Simulation summary

In$_2$Se$_5$ (C2/c)
functional: HSE06+D3
calculated band gap: 1.90 eV

CuHg$_2$AlTe$_4$ (I$\bar{4}$)
functional: DFT-HSE06
calculated band gap: 0.96 eV

LiSmTe$_2$ (R$\bar{3}$m)
functional: DFT-HSE06
remark: 4f levels left out
calculated band gap: 1.37 eV

Mg$_2$ZnS$_3$ (Cmc2$_1$)
functional: DD-r2SCANH with spin-orbit coupling
calculated band gap: 5.18 eV

TlSbF6 (R-3)
functional: DFT-HSE06
calculated band gap: 5.41 eV

TaSb$_3$O$_8$ (Pc)
functional: DFT-HSE06
calculated band gap: 3.49 eV

ScHf$_3$ (Pm$\bar{3}$m)
functional: DFT-r2SCAN
calculated band gap: 0.00 eV

MnGaSn (I4/mmm)
functional: DFT-r2SCAN
calculated band gap: 0.00 eV

Na$_3$Nb$_4$O$_{12}$ (P1)
functional: DFT-HSE06
calculated band gap: 0.00 eV

Mo2O3 (R-3c)
functional: r2SCANh
calculated band gap: 0.20 eV

BaTe$_3$ (P$\bar{4}$2$_1$m)
functional: HSEsol
calculated band gap: 1.43 eV

MgCr$_2$S$_4$ (C2/m)
functional: DFT-HSE06
calculated band gap: 2.28 eV